## hydroxylated hexagonal La2O3(0001), with 10.0 OH per nm², reaction O-La(C5H5)2* + H2O → O-La(C5H5)(OH)* + CpH (co-reactant's ligand exchange; following O-H* + LaCp3 → O-La(C5H5)2* + CpH; the grafted La is bonded to one O and two OH of the surface), 1.20 nm² cell
transition-state theory on RPBE//r²SCAN+rVV10 results
remark: r2SCAN+rVV10 missed its lab check on barriers; the barrier may be largely the molecule's release from another site; the reference surface relaxed to a lower form; the surface rearranged as it relaxed
log10 r (r in s⁻¹ per free site), from the gas phase at 1 Torr and 200 °C: -0.6
log10 r (r in s⁻¹ per free site), from the gas phase at 1 Torr and 300 °C: 0.0
log10 r (r in s⁻¹ per free site), from the gas phase at 1 Torr and 400 °C: 0.4
log10[k(100 °C)/s⁻¹], starting from the adsorbed state: 5.9
log10[k(200 °C)/s⁻¹], starting from the adsorbed state: 7.6
log10[k(300 °C)/s⁻¹], starting from the adsorbed state: 8.6